Simulation summary

(110) tetragonal Fe5Co4Pd surface in P4/m, thickness t = 9.0 Å; DFT-PBEsol; magnetic moment 2.2 μB/atom
antifluorite Li2S in Fm-3m; DFT-r2SCAN; computed band gap 3.8 eV
Nb2GaC MAX phase in P6_3/mmc; MS1; density of states within about 0.4 eV of the Fermi level 0.392 states/eV per atom
hexagonal PtAg5 in P-6m2, Cu_Ag (site 2 of 3), 1 in every 20 substituted; DFT-PBEsol; substitution energy 0.3 eV
rhombohedral SrSnS3 in R-3; DFT-PBEsol; lowest optical phonon at the zone centre (negative if imaginary) 76.33 cm⁻¹
Hf4O2N3 in Cm; mBEEF (remark: doubtful: it includes the strain energy of another functional's geometry); formation energy -2.3 eV/atom
(100) tetragonal Sr4PbSe5 surface in I4/m, thickness t = 4.9 Å; r2SCAN+rVV10; surface energy 0.7 J/m2
tetragonal Y4Ag in I4/mmm; SOGGA; density of states within about 0.2 eV of the Fermi level 1.506 states/eV per atom
orthorhombic Ba3Ge2Si2 in Immm, Ga_Si, 1 in every 10 substituted; DFT-HSE06; density of states within about 0.4 eV of the Fermi level 0.419 states/eV per atom
Ti2MoAl3, (100) film, about 8 Å thick (on the ordered crystal's own axes); TM; density of states within about 0.2 eV of the Fermi level 0.588 states/eV per atom
Pd4NiAl5 in P4/mmm, (110) surface, 6.3 Å film; DFT-r2SCAN; density of states within about 0.2 eV of the Fermi level 0.400 states/eV per atom
orthorhombic SrGa2Te4 in Cccm, V_Te^{×} (site 1 of 2), 28-site supercell, all Δμ = 0 relative to the elemental phases; PET-MAD-S 1.6 (machine-learned potential); formation energy 2.1 eV
orthorhombic TaNb7N5 in Amm2, H_i^{×}, 26-site supercell, all Δμ = 0 relative to the elemental phases; DFT-HSE06 (remark: doubtful: it includes the strain energy of another functional's geometry); formation energy -0.2 eV
rhombohedral ScCd3InO6 in R3m, V_Sc^{×}, 44-atom host supercell; r2SCAN+rVV10; net spin moment of the cell 3 μB; largest spin moment on one atom 0.317 μB
cubic ZrNi4Ag in F-43m, V_Zr^{×}, 24-atom host supercell; optB86b-vdW+SOC; density of states within about 0.4 eV of the Fermi level 1.026 states/eV per atom; net spin moment of the cell 0.047 μB; largest spin moment on one atom 0.005 μB
hexagonal Y3InN2 in P6_3/mmc, Bi_Y (3-fold site), 1 in every 18 substituted; DFT-r2SCAN; lattice constant a 3.509 Å; lattice constant c 21.64 Å; mean distance from the doped site to its 3 nearest neighbours 3.012 Å; change in volume per atom 1.504 %
(11-20) rhombohedral BaTiH4 surface in R-3m, thickness t = 5.2 Å; DFT-r2SCAN; density of states within about 0.2 eV of the Fermi level 0.432 states/eV per atom
(100) monoclinic CsSbF4 surface in C2, thickness t = 15.1 Å; DFT-r2SCAN; electron affinity 2.2 eV
Nb3Mo2Ru, (010) thin film, ≈14-Å-thick layer, film plane {110} in the underlying cubic frame, outermost Ru exchanged for Co; DFT-HSE06 (remark: doubtful); largest spin moment on one atom 1.865 μB
orthorhombic MgLa2 in Cmcm; HSE12s; computed band gap 0.0 eV
tetragonal SmScGe in I4/mmm; MACE-MPA-0 (machine-learned potential); shear modulus (Hill average) 38.27 GPa; Young's modulus (Hill average) 94.44 GPa; elastic constant C11 99.66 GPa; elastic constant C12 42.95 GPa; elastic constant C13 32.47 GPa; elastic constant C33 117.1 GPa
α′-Ag3In in Pm-3m, Ni_Ag, doped with 16.7% nickel; DFT-r2SCAN; density of states within about 0.4 eV of the Fermi level 0.373 states/eV per atom
(10-10) trigonal Rb2AgRhCl6 surface in P-3m1, thickness t = 12.0 Å; DFT-PBEsol; ionization potential 4.8 eV
orthorhombic TaNb2MoS8 in Pmm2, V_Nb^{×} (site 1 of 2), 24-atom host supercell; rVV10; density of states within about 0.4 eV of the Fermi level 0.535 states/eV per atom